DFT results

When CoCp(CO)2 adsorbed on bare C54-TiSi2(001) (coverage 0.64 per nm², intact) is calculated with r²SCAN+rVV10 (remark: the thin slab distorts; the surface is metastable, as it has a lower form; at best metastable, as a reacted form is lower in r2SCAN+rVV10; a bond of the surface opens), the shortest bond from adsorbate Co to surface Ti is 2.69 Å, the shortest bond from adsorbate Co to surface Si is 2.54 Å, the shortest bond from adsorbate C to surface Ti is 2.12 Å, the shortest bond from adsorbate C to surface Si is 1.88 Å, the shortest bond from adsorbate O to surface Ti is 2.04 Å and the shortest bond from adsorbate O to surface Si is 1.78 Å.